First-principles data

r2SCAN+U predicts that the iron chromium oxide Fe$_{2}$CrO$_{5}$ [C2/c, no. 15] has a net magnetic moment μ of 0.00 μB/atom.

r2SCAN+rVV10 gives VTe4 [P4/nbm] a net magnetic moment μ of 0.00 μB/atom.

r2SCAN gives the Fe-Ir-Zn-Sn compound FeIr$_{4}$Zn$_{2}$Sn [P4/mmm, no. 123] a net magnetic moment μ of 0.55 μB/atom.

r2SCAN+rVV10 predicts that the cerium plutonium bromide CePu$_{2}$Br$_{6}$ [C2/m, no. 12] has a net magnetic moment μ of 1.56 μB/atom.

r2SCAN+U+rVV10 gives the manganese iron bromide MnFeBr$_{4}$ [C2/m, no. 12] a net magnetic moment μ of 0.17 μB/atom.

r2SCAN predicts that the magnesium manganese titanium sulfide Mg$_{2}$MnTi$_{3}$S$_{8}$ [R$\bar{3}$m, no. 166] has a net magnetic moment μ of 0.50 μB/atom.

r2SCAN predicts that CaYPt [P-62m] has a net magnetic moment μ of 0.07 μB/atom.

r2SCAN+rVV10 gives ordered Ba$_{2}$In$_{0.5}$Ga$_{0.5}$ [P4/mmm, no. 123] a net magnetic moment μ of 0.00 μB/atom.